When NbSb2O5Cl (space group P-1) is calculated with r²SCAN+D4, the bulk elastic modulus is 40 GPa.
When CsC9 (space group C2/m) is calculated with r2SCAN, the bulk elastic modulus is 101 GPa.
When monoclinic CrSb2O6 (space group C2/c) is calculated with r²SCAN+U, the bulk elastic modulus is 172 GPa.
When Y2ScIrW2O12 (space group P21) is calculated with r2SCAN, the bulk elastic modulus is 174 GPa.
We ran r2SCAN on triclinic BaSi7N10 (space group P1) and found that its bulk elastic modulus is 158 GPa.
We ran r²SCAN+D4 on orthorhombic As2Se3 (space group P21212) and found that its bulk elastic modulus is 14 GPa. In the lab, As2Se3 (amorphous) shows a bulk modulus of 14.37 GPa (298 K, adiabatic).
When LiGaNb2O4 (space group P63/mmc) is calculated with r2SCAN, the bulk elastic modulus is 152 GPa.
When tetragonal ZrSiSb (space group I4/mmm) is calculated with r2SCAN, the bulk elastic modulus is 109 GPa.
When monoclinic KHf5Se8 (space group C2/m) is calculated with r2SCAN, the bulk elastic modulus is 52 GPa.
We ran r2SCAN on monoclinic Hf6AgC4S4 (space group P2/m) and found that its bulk elastic modulus is 108 GPa.
We ran r²SCAN+rVV10 on K2La3Co8Ge8 (space group I4/mmm) and found that its bulk elastic modulus is 51 GPa.
When tetragonal CuPdTe (space group P4/nmm) is calculated with PBEsol, the bulk elastic modulus is 120 GPa.
When monoclinic ordered Li2SrGe0.8Si0.2O4 (space group C2) is calculated with r2SCAN, the bulk elastic modulus is 90 GPa.
We ran r2SCAN on orthorhombic BeScAlO4 (space group Pnma) and found that its bulk elastic modulus is 204 GPa.
When Sr5Bi2Te2 (space group P21/c) is calculated with r²SCAN+rVV10, the bulk elastic modulus is 29 GPa.
When rhombohedral Sr2Ca4Zn2As2Se5 (space group R-3m) is calculated with r²SCAN+rVV10, the bulk elastic modulus is 56 GPa.
We ran r2SCAN on monoclinic TlSr2NbO6 (space group P21/c) and found that its bulk elastic modulus is 143 GPa.
We ran r2SCAN on monoclinic Cu2ZnSiTe4 (space group Pc) and found that its bulk elastic modulus is 56 GPa.
When TaS2Cl2 (space group C2/m) is calculated with r2SCAN, the bulk elastic modulus is 21 GPa.
When monoclinic RhSiTe (space group P21/c) is calculated with r²SCAN+rVV10, the bulk elastic modulus is 131 GPa.
We ran r2SCAN on orthorhombic W2AlGeSi2 (space group Aem2) and found that its bulk elastic modulus is 206 GPa.
When orthorhombic Ti2SnO6 (space group Imma) is calculated with r²SCAN+U, the bulk elastic modulus is 187 GPa.
We ran r²SCAN+rVV10 on tetragonal NdAgCl4 (space group P4/nbm) and found that its bulk elastic modulus is 50 GPa.
When KZr2O2N (space group P63mc) is calculated with r2SCAN, the bulk elastic modulus is 145 GPa.